Simulation summary

Mg3Y3PtPd2 in P31m, neutral Pt-on-Y antisite, 54-atom cell, from the pure elements
functional: r²SCAN
defect formation enthalpy ΔH_f: 1.07 eV